Calculated properties

* ScInGaN3 in Cm: PBEsol mean Ga–neighbor distance (4 nearest neighbors) 1.977 Å